Calculated properties

According to RPBE, a (0001)-oriented surface of hexagonal Mn2FeN3 (space group P6_3/mmc, No. 194) (remark: on (0001), O next to Mn, H to N) has a dissociative chemisorption energy of H2O with fragments on neighbouring sites at the RPBE level of -0.21 eV.